Simulation summary

According to r2SCAN, an arsenic-on-selenium substitution in NaKSe [F-43m, No. 216] (1/8 substitution) has a unit-cell edge length a of 7.322 Å, a mean distance between the dopant and its 8 nearest neighbours of 3.213 Å and a relative change in mean atomic volume of 1.125 %.
At the revPBE level, a scandium-on-magnesium substitution in C15 Zn2Mg (1/8 substitution) shows a substitutional energy of -0.82 eV.